{"compound": "c-BP", "system": "W(B)", "method": "HSE06", "zero-phonon line energy E_ZPL for capture of an electron by the defect with charge +1 [eV]": 1.15, "lattice relaxation energy for electron capture by the +1 charge state [eV]": 0.08, "PL peak position for radiative electron capture by the +1 charge state [eV]": 1.07, "PL FWHM (300 K, electron capture, initial charge +1) [eV]": 0.15}
{"compound": "surface reaction C5H5* → cyclo[CCHCHCHCH]* + H* over Mo(321)", "method": "r2SCAN+rVV10//rev-vdW-DF2", "remark": "not checked against measurements", "reaction energy at infinite separation of the adsorbed species [eV]": -0.35}
{"compound": "sublimation 1/4 Cu4(hmds)4(s) → CuC6H18NSi2(g)", "system": "molecular solid, P2/c, 2 f.u. per primitive cell", "method": "r2SCAN+rVV10//rev-vdW-DF2", "remark": "the same calculation in rev-vdW-DF2 missed its lab check on differences between like compounds", "sublimation energy excluding zero-point and thermal contributions [kJ/mol]": 302.9, "sublimation enthalpy at 298 K from the static energy with a −2RT correction [kJ/mol]": 297.9}
{"compound": "bare Ru(0001)", "system": "trimethylaluminium adsorbed on a full inhibitor layer of bis(dimethylamino)dimethylsilane (bound by SiMe2(NMe2)2 → SiC6H17N2* + ½ H2; 1.9 per nm²), less one molecule per cell,, 1.57 nm² cell, gas at 10 Pa", "method": "transition-state theory on rev-vdW-DF2//r2SCAN+rVV10", "remark": "not checked against measurements; with estimated vibrations", "log10(θ) at adsorption-desorption equilibrium for the intact molecule, 250 °C, reactions ignored": 0.0}
{"compound": "amorphous phase of Ta2O5", "system": "one Ar atom, closest guest–host pair Ar···O at 2.64 Å, in one cell's bottleneck centred 1.24 Å from the nearest atom of the glass without the guest", "method": "rev-vdW-DF2 on r2SCAN+rVV10 geometries", "remark": "not checked against measurements; a learned potential made the glass; bonds of the glass change; one of the path's saddles is unconfirmed, so the barrier may be too low", "gas permeation barrier, taken as the maximum insertion energy along the easiest path through the glass with respect to the free gas [eV]": 3.72, "Ea for diffusion (highest transition state on the easiest route through the glass vs. the most stable site) [eV]": 2.93}
{"compound": "the aqueous equilibrium C2H4N4 ⇌ C2H3N4⁻ + H⁺", "system": "ligand, in any protonation state: 3-amino-1,2,4-triazole", "method": "ωB97M-V/SMD//B3LYP-D4 with no outer waters and a literature proton hydration energy", "remark": "this method missed its lab check; the method's mean absolute error on like measurements is 3.0 log units", "pK_a at 25 °C": 14.4, "standard-state reaction Gibbs free energy (25 °C) [kJ/mol]": 82.5}
{"compound": "InGaZnO4", "space_group": "P2/m", "system": "Sn(Ga)–Zn(Ga) center, ordered cation arrangement, most stable geometry at each charge q", "method": "HSE06", "remark": "the supercell may bias an open shell's anisotropy; not checked against measurements", "hydrostatic strain-induced shift in formation energy for charge state q = +1 at ΔV/V = -1.5%, with EF at the valence band maximum [meV]": 219, "hydrostatic strain-induced shift in formation energy for charge state q = +1 at ΔV/V = +1.5%, with EF at the valence band maximum [meV]": -215, "formation enthalpy change of the defect in charge state +1 with -2% equibiaxial strain in the (001) plane, Fermi energy at the valence-band edge [meV]": 102, "formation enthalpy change of the defect in charge state +1 with +2% equibiaxial strain in the (001) plane, Fermi energy at the valence-band edge [meV]": -51, "ΔEf (q = +1, EF = E_VBM) at -1% strain under uniaxial stress along [100] [meV]": 5, "ΔEf (q = +1, EF = E_VBM) at +1% strain under uniaxial stress along [100] [meV]": -5}
{"compound": "wurtzite InN", "space_group": "P63mc", "system": "B(N), at chemical potentials of -2.55 eV (B) and -0.2 eV (N) with respect to the elemental reference phases", "method": "r2SCAN with HSE06 band edges", "remark": "an unsure finite-size correction; not checked against measurements", "defect formation energy at the valence band maximum (q = +2) [eV]": 2.88, "E_form (EF at midgap) [eV]": 3.55}
{"compound": "nonpolar o-phase (Pbcn) ZrO2 (100) film with 6 layers of metal ions and vacuum on both sides", "system": "Miller indices referred to a 5.0 × 5.6 × 5.2 Å cell, under +3% biaxial strain, clean surfaces", "method": "PBEsol on r2SCAN+rVV10 geometries", "remark": "not checked against measurements", "parent-crystal energy at the film's strain, referenced to the bulk monoclinic P21/c phase at zero strain [meV per cation]": 175.7}
{"compound": "gaseous La(SMe)2", "system": "name: bis(methanethiolato)lanthanum", "method": "ωB97M-V//ωB97X-D3(BJ)", "remark": "not checked against measurements", "adiabatic electron affinity (AEA) for forming the rearranged anion [eV]": 0.91}
{"compound": "the gas-phase dissociation MoO2S⁻ → MoOS⁻ + O", "method": "ωB97M-V//ωB97X-D3(BJ)", "remark": "not checked against measurements; unsure, as CCSD(T) disagrees", "energy of dissociation at 0 K [eV]": 6.73}
{"compound": "B3 AlAs", "system": "C(Al), q = +1", "method": "PBEsol", "direction-independent on-site spring constant k of carbon [eV/Å²]": 11.1}
{"compound": "hydroxylated m-HfO2(001) (7.6 bridging OH nm⁻²) after exchange of 5.7 OH nm⁻² for Br", "system": "reaction OH(surface) + HBr(g) → Br(surface) + H2O(g), surface area of 1.05 nm² per cell", "method": "r2SCAN+rVV10", "remark": "not checked against measurements", "avg. reaction energy, zero to current coverage [eV]": 0.07, "interval-averaged reaction energy (coverage from 3.8/nm² to the current coverage) [eV]": 0.24}
{"compound": "gas-phase protolysis Ni(acac)2 + HCl → Ni(acac)Cl + Hacac", "system": "Hacac: acetylacetone (enol), acac: acetylacetonate", "method": "ωB97X-D3(BJ)", "R_H–Cl (reacting bond in reactant 2) [Å]": 1.28, "Mayer bond order of the reacting H-Cl bond in the second reactant": 0.99}
{"compound": "Cl substituted for Si at the (113) twin boundary in TiSi2 (C54 structure)", "system": "1.4 solute atoms nm⁻², cell setting with a shortest and c longest", "method": "LAK + Landauer transport", "remark": "the same calculation in r2SCAN missed its lab check on pure metals' clean boundaries; may not be converged", "added area-specific resistance vs. the undoped boundary [fΩ m²]": 0.39, "RA [fΩ m²]": 2.05, "electron reflection coefficient R (mean) [%]": 55.4, "Landauer conductance per unit area [×10¹⁵ S/m²]": 0.2698}
{"compound": "α-cristobalite SiO2(101) with 4.9 F per nm²", "system": "etch step (*O)3SiF + H(g) → (*O)2SiHF + *O• (H• breaking the Si-O back bond, from the Si side), 1.63 nm² cell", "method": "r2SCAN+rVV10", "remark": "the saddle may be that of another motion", "μ⊥(TS) − μ⊥(initial surface) per cell, positive toward the vacuum [e Å]": 0.03}
{"compound": "one Au atom on suspended single-layer 1H-WS2 with a vacancy cluster of one W plus its six nearest-neighbour S atoms", "method": "HSE06+rVV10 on r2SCAN+rVV10 geometries", "remark": "the same calculation in r2SCAN+rVV10 missed its lab check; the empty opening is metastable", "E_bind at the most favourable binding site, free-atom reference, positive when bound [eV]": 5.97, "ΔE at the most stable site, relative to an adatom on the defect-free sheet [eV]": -5.24}
{"compound": "the gas-phase dissociative electron attachment e⁻ + InHBr → InBr⁻ + H", "method": "r2SCAN-D4//ωB97X-D3(BJ)", "remark": "not checked against measurements", "thermochemical threshold at 0 K [eV]": 0.30}
{"compound": "amorphous In-Ga-Zn oxide (In:Ga:Zn = 1:1:2)", "system": "In atom (bonded to 6 O at 2.13 to 2.28 Å), defect-free, quenched sample 6", "method": "LAK on r2SCAN geometries", "remark": "such values missed their lab check, which had only other elements; a learned potential made the glass", "¹¹⁵In quadrupolar coupling constant C_Q [MHz]": -213}
{"compound": "CH3CHNHCH3(a) → CH3CNHCH3(a) + H(a) on the Ir(111) facet", "method": "harmonic transition-state theory on r2SCAN+rVV10//rev-vdW-DF2", "remark": "the same calculation in rev-vdW-DF2 missed its lab check on barriers", "200 °C forward rate constant, log10(k/s⁻¹)": 10.0, "300 °C forward rate constant, log10(k/s⁻¹)": 10.5, "400 °C forward rate constant, log10(k/s⁻¹)": 10.9, "common logarithm of the rate constant of the back reaction in s⁻¹ per site, at 300 °C and unit coverages": 6.5}
{"compound": "elementary step *SiClN(C(CH3)(NCH(CH3)2))(CH(CH3)2) → *iPr-amd + *SiCl on δ-Ni2Si(100) (Ni-terminated, axes b < a < c)", "system": "iPr-amd: N,N'-diisopropylacetamidinate", "method": "rev-vdW-DF2", "remark": "not checked against measurements", "reaction energy at infinite separation of the adsorbed species [eV]": 0.19}
{"compound": "ordered Hf0.5Zr0.5O2", "space_group": "Pc", "system": "Si(Hf), polar orthorhombic polymorph, Hf/Zr ordered in alternate (001) layers, net charge 0, local symmetry C1", "method": "HSE06 at r2SCAN's lattice", "remark": "the structure may be metastable in r2SCAN", "average distance between the defect Si atom and 3 neighboring O atoms [Å]": 1.625}
{"compound": "clean CoSi2(111) with the surface stacking sequence Si/Co/Si", "system": "surface Co atom (bonded to 7 Si, and to C of the adsorbate; 0.3 Å below the adsorbate-free surface's top heavy atom) beside reacted W(CO)6 (split into C5O5W (on Co and Si) and CO (on Co)), at a coverage of 0.91/nm²", "method": "RPBE ΔSCF on r2SCAN+rVV10 geometries", "remark": "its lab check passed, but had no case like this; its calibration, in a metal, may not carry over; other products may be lower", "EB(Co 2p3/2) (EF = 0, calibrated to one experimental line) [eV]": 779.11}
{"compound": "gas-phase dissociative ionization e⁻ + GaMe2(NCO) → GaMe(NCO)⁺ + CH3 + 2 e⁻", "method": "CCSD(T)//ωB97X-D3(BJ)", "remark": "not checked against measurements", "thermochemical threshold at 0 K [eV]": 10.22}
{"compound": "amorphous In-Zn-O with In:Zn = 2:1", "system": "O atom (bonded to 2 In and 2 Zn; 3.07 Å from the defect) at an O vacancy (charge 0; the missing O was bonded to 2 In and 2 Zn; nearest metals In at 1.7 Å, Zn at 2.2 Å, In at 2.4 Å, Zn at 2.6 Å and Zn at 3.3 Å)", "method": "HSE06 on r2SCAN geometries", "remark": "such values missed their lab check; a learned potential made the glass; the sign means little, as η is near 1", "C_Q(¹⁷O) [MHz]": -0.82}
{"compound": "amorphous In-Ga-Zn oxide (In:Ga:Zn = 5:1:3)", "system": "Zn atom (bonded to 4 O at 1.90 to 2.06 Å), defect-free, quenched sample 3", "method": "r²SCAN", "remark": "such values missed their lab check; a learned potential made the glass", "⁶⁷Zn C_Q [MHz]": 27.4, "electric field gradient asymmetry parameter": 0.87}
{"compound": "C in place of one Ni atom 2.0 Å below the ferromagnetic Ni(111) surface", "system": "C relaxes off the site", "method": "rev-vdW-DF2", "remark": "this method missed its lab check on pure metals", "C-for-Ni replacement energy (reservoirs: gaseous CH4 minus 2 H2, ferromagnetic bulk Ni) [eV]": 2.75, "segregation energy E_seg with respect to the same type of site at a depth of 4.0 Å (negative if this site is favoured) [eV]": -0.38}
{"compound": "amorphous Ru2Al3", "system": "melt-quenched", "method": "PBEsol", "remark": "a learned potential made the glass", "gravimetric density [g/cm³]": 6.59, "volume change from the I4/mmm crystal with as many atoms (uncertain by 0.5 points or more) [%]": 5.8}
{"compound": "tetragonal (P42/nmc) HfO2 with La on 12.5% of the cation sites, Ce on 6.25% of the cation sites and compensating vacancies on 3.12% of the O sites", "system": "stress-free, one quasi-random Hf26La4Ce2O62 cell", "method": "HSE06 on r2SCAN+rVV10 geometries", "remark": "not checked against measurements; the polar phase is strongly distorted; the tetragonal cell is distorted, and is tetragonal only on average", "highest occupied level relative to that of the polar Pca2_1 phase, aligned at the anions [eV]": -0.06, "CBM relative to the polar Pca21 phase's CBM, anion-aligned [eV]": -0.21}
{"compound": "Pb2ZrTiO6", "space_group": "R3m", "system": "La on Pb's site, on the 3a site with 9 O neighbours at a mean 2.77 Å", "method": "DD-RSH-CAM", "remark": "a lower state may be missing; this method missed its lab check on levels", "no-phonon line energy for hole trapping by the defect in charge state 0 [eV]": 3.28, "relaxation energy for hole capture in charge state 0 [eV]": 0.83, "mean phonon energy ħω for hole capture at q = 0 [meV]": 80, "S (Huang–Rhys, lower bound) for h⁺ capture at q = 0": 10.4, "classical nonradiative hole-trapping barrier (defect charge 0 before capture) [eV]": 1.80, "free-to-bound emission peak (radiative hole capture, initial q = 0) [eV]": 2.45}
{"compound": "amorphous Al2O3 with 7.2 F atoms/nm²", "system": "Si atom (bonded to 2 H and 2 Cl) of intact adsorbed SiH2Cl2, at a coverage of 0.90/nm²", "method": "HSE06 ΔSCF on r2SCAN+rVV10 geometries", "remark": "not checked against measurements; one small patch, and a learned potential made the glass; the surface is metastable, as it has a lower form", "chemical shift of the silicon 2p3/2 binding energy relative to Si with 2 H and 2 Cl neighbours in SiH2Cl2 vapour [eV]": 0.10}
{"compound": "wurtzite GaN with Y on 16.7% of the cation sites", "system": "(0001) film at +2% biaxial strain, one quasi-random Ga40Y8N48 cell, uniform polarization reversal through the layered hexagonal structure", "method": "r2SCAN+rVV10", "Ps = ΔP/2 along the c axis [μC cm⁻²]": 111.5, "average anion displacement relative to the cations [Å]": 1.139, "anion effective charge Z_eff averaged over its displacement [e]": -3.06}